Calculated properties

HISS run on NiRhP [P31m], Se-for-P substitution (Se_P) (3-fold site), 1 of 9 replaced finished: density of states within about 0.4 eV of the Fermi energy = 0.207 states/eV per atom
r²SCAN run on Sr2CaPt7Si2 [C2/m] finished: density of states within about 0.4 eV of the Fermi energy = 0.332 states/eV per atom
LDA run on phi-In2Ag [I4/mcm], Ru-for-In substitution (Ru_In), 25% Ru substitution finished: density of states within about 0.4 eV of the Fermi energy = 0.562 states/eV per atom
r2SCAN+rVV10 run on CuPdPtFe [I-4m2], Co-for-Pd substitution (Co_Pd), 1 of 8 replaced finished: density of states within about 0.4 eV of the Fermi energy = 0.413 states/eV per atom, spin polarization near the Fermi level = -40.97 %, total magnetic moment per cell = 33.11 μ_B, maximum spin magnetic moment on a single atom = 3.450 μ_B
HSE run on AlCuZr [P-6m2] finished: density of states within about 0.4 eV of the Fermi energy = 0.413 states/eV per atom
LDA run on C15 Co2Nb [Fd-3m], Si-for-Co substitution (Si_Co), 1 of 16 replaced finished: density of states within about 0.4 eV of the Fermi energy = 1.452 states/eV per atom
GGA-PBEsol run on PdRh2Y5 [Fmmm], neutral N at an interstitial site (N_i), 32-atom host supercell (remark: doubtful: it relaxed to a cell whose proportions differ from the given one's by over 8%) finished: density of states within about 0.4 eV of the Fermi energy = 0.771 states/eV per atom
LDA run on zirconium diselenide (ZrSe2) [P-6m2] finished: density of states within about 0.4 eV of the Fermi energy = 0.353 states/eV per atom
HSE run on Al2Ag3Sr [P6/mmm], Pd-for-Ag substitution (Pd_Ag), 1 of 18 replaced finished: density of states within about 0.4 eV of the Fermi energy = 0.380 states/eV per atom
GGA-PBEsol run on TiHf5N6 [P2/m], neutral vacant Hf site (Va_Hf) (site 2 of 3), 24-atom host supercell finished: density of states within about 0.4 eV of the Fermi energy = 0.289 states/eV per atom
HSE run on L12 Pd3V, La-for-vanadium substitution (La_V), 1 of 8 replaced (remark: doubtful: the run may have ended in a false, metastable or unconverged electronic or spin state) finished: density of states within about 0.4 eV of the Fermi energy = 0.560 states/eV per atom, spin polarization near the Fermi level = 32.01 %, total magnetic moment per cell = 14.23 μ_B, maximum spin magnetic moment on a single atom = 2.324 μ_B
r²SCAN run on Bi3Y4 [I-43d], neutral vacant Y site (Va_Y), 28-atom host supercell finished: density of states within about 0.4 eV of the Fermi energy = 0.848 states/eV per atom
GGA-PBEsol run on MnPdLaGe2 [I-4m2], neutral vacant Pd site (Va_Pd), 25-atom host supercell finished: density of states within about 0.4 eV of the Fermi energy = 0.613 states/eV per atom, spin polarization near the Fermi level = 0.06 %, total magnetic moment per cell = 17.84 μ_B, maximum spin magnetic moment on a single atom = 3.451 μ_B
optPBE-vdW run on Al5Ni2CoRu2 [P4/mmm] finished: density of states within about 0.4 eV of the Fermi energy = 0.483 states/eV per atom, spin polarization near the Fermi level = 3.82 %, maximum spin magnetic moment on a single atom = 0.460 μ_B
LDA run on InZrSeS [R3m], W-for-Zr substitution (W_Zr), 1 of 7 replaced (remark: doubtful: the cells may differ in a second way, such as a distortion that only some of them made, so their differences needn't come from the stated change) finished: density of states within about 0.4 eV of the Fermi energy = 0.404 states/eV per atom
GGA-PBEsol run on AgTi2 [I4/mmm], Cu-for-Ag substitution (Cu_Ag), 1 of 9 replaced finished: density of states within about 0.4 eV of the Fermi energy = 0.817 states/eV per atom
GGA-PBEsol run on Cu4IrNb [F-43m], Pd-for-Cu substitution (Pd_Cu), 1 of 16 replaced finished: density of states within about 0.4 eV of the Fermi energy = 0.421 states/eV per atom
LDA run on InAg2MgBa [I-4m2], Cs-for-Ba substitution (Cs_Ba), 1 of 5 replaced finished: density of states within about 0.4 eV of the Fermi energy = 0.553 states/eV per atom
HSE run on AlV4MgC2 [P-6m2], neutral vacant Al site (Va_Al), 32-atom host supercell finished: density of states within about 0.4 eV of the Fermi energy = 0.458 states/eV per atom
r²SCAN run on Sr2Ga2Al [C2/m], Ge substituting for Ga (9-fold site), 1 in 12 finished: density of states within about 0.4 eV of the Fermi energy = 0.432 states/eV per atom
TM run on AlB2-type thorium disilicide, neutral vacant Th site (Va_Th), 24-atom host supercell (remark: doubtful) finished: density of states within about 0.4 eV of the Fermi energy = 0.609 states/eV per atom
LDA run on VLiRb2Cl6 [R-3m] finished: density of states within about 0.4 eV of the Fermi energy = 0.404 states/eV per atom, spin polarization near the Fermi level = 100 %, maximum spin magnetic moment on a single atom = 1.961 μ_B
HSE run on Al3Cu2Ag2 [R3m] finished: density of states within about 0.4 eV of the Fermi energy = 0.221 states/eV per atom
GGA-PBEsol run on Hf3PTe3 [P21/m] finished: density of states within about 0.4 eV of the Fermi energy = 0.371 states/eV per atom
GGA-PBEsol run on Zn3AuRhIrZr3 [P3], Ag-for-Ir substitution (Ag_Ir), 1 of 6 replaced finished: density of states within about 0.4 eV of the Fermi energy = 0.610 states/eV per atom
r²SCAN run on AuAgLa2Si2 [C2/m] finished: density of states within about 0.4 eV of the Fermi energy = 0.463 states/eV per atom, modulus of rigidity (Hill average) = 44.44 GPa, polycrystalline Young's modulus (Hill) = 113.9 GPa, ν_VRH = 0.282, longitudinal acoustic velocity (polycrystalline average) = 4.410 km/s, transverse wave speed cT in a polycrystalline solid = 2.432 km/s
HSE03+SOC run on Ti4InSiC2 [P-6m2], Ge substituting for C, 1 in 8 finished: density of states within about 0.4 eV of the Fermi energy = 0.355 states/eV per atom
HSE run on RhTi2 [I4/mmm], Nb-for-Ti substitution (Nb_Ti), 5.56% Nb substitution finished: density of states within about 0.4 eV of the Fermi energy = 0.344 states/eV per atom
HSE run on Au8InSn2 [C2/m] finished: density of states within about 0.4 eV of the Fermi energy = 0.272 states/eV per atom
r²SCAN run on Ru7Mo3Ti3 [R3m], W-for-Mo substitution (W_Mo) (next to 4 Mo and 12 Ru), 1 of 12 replaced finished: density of states within about 0.4 eV of the Fermi energy = 1.126 states/eV per atom
SG4 run on V5S4 [I4/m] finished: density of states within about 0.4 eV of the Fermi energy = 0.649 states/eV per atom
optB88-vdW run on MgScAu4Al2 [R-3m], neutral Au vacancy (next to 4 Al, 6 Au, 1 Mg and 3 Sc), 32-atom cell finished: density of states within about 0.4 eV of the Fermi energy = 0.378 states/eV per atom